Calculated properties

| crystal | space group | system | theory | remark | result |
|---|---|---|---|---|---|
| ZnO | - | vanadium-on-zinc substitution | r2SCAN with HSE06 band edges | further charges may be stable | unpaired electron number in the q = +3 state 0.00; unpaired electron number in the q = +2 state 1; unpaired electron number in the q = +1 state 2 |
| CsErZnSe3 | #63 | manganese-on-zinc substitution (MnZn) | r2SCAN+rVV10 with HSE06 band edges | - | unpaired electron number in the q = +1 state 4; unpaired electron number in the q = 0 state 5; unpaired electron number in the q = -1 state 4 |